First-principles data

With r²SCAN+rVV10, we obtain for the tetragonal Cd2TeSe (112) surface (No. 115) a surface energy of 0.4 J/m². With AFQMC on cohesion (with the RPA's size correction), we obtain for zincblende ZnSe a cohesive energy by AFQMC of 2.88 eV per atom and a share of the cohesive energy that comes from correlation of 39 %. In experiments on it, the cohesive energy is 2.58 eV per atom (printed per chemical bond, four bonds per atom pair). With r2SCAN, we obtain for cubic ReMoTa2 (No. 225) an energy of formation of -0.4 eV per atom. With r²SCAN+rVV10, we obtain for rhombohedral GaInAsP (No. 160) a net moment of 0.0 μB per atom. Calculations on triclinic V2CuO6 (No. 2) with HSEsol yield a calculated least direct gap of 3.76 eV, a density of 3.86 g/cm³ and an energy above competing phases of -8 meV/atom. With r²SCAN+rVV10, we obtain for the (1-11) surface of C12H7O3F (P-1) a surface energy of 0.2 J/m². With r2SCAN, we obtain for the cubic Rh4Y3Ge13 (111) surface (No. 223) a surface energy of 1.1 J/m². Calculations on tetragonal Al2Au7Li (No. 139) with r2SCAN yield a density of 13.56 g/cm³, an energy above competing phases of 7 meV/atom, a cohesive energy of 3.59 eV/atom and a states at Fermi level of 0.27 per eV per atom.